Computed values

We ran HSE12s on Mg2PdIn (P4/mmm) (remark: doubtful: it includes the strain energy of another functional's geometry) and found that its alloy formation enthalpy from the Pm-3m parent compounds Pd3In and Mg3In is -197.8 meV atom⁻¹.